* cubic In2O3, (Va(In)–Ga(In)) defect complex, charge 0, spin 1/2, on the In site with 6 O at a mean 2.19 Å and the In site with 6 O at a mean 2.19 Å, about C1 symmetry, nucleus: In with 6 O at 2.13 to 2.44 Å, 3.28 Å from the atom with the most spin: PBEsol on HSE06 geometries (remark: the isotropic part lacks core polarization) Fermi contact hyperfine parameter a of ¹¹⁵In -36.8 MHz, axial component of the ¹¹⁵In hyperfine tensor, (A∥ − a_iso)/2 0.84 MHz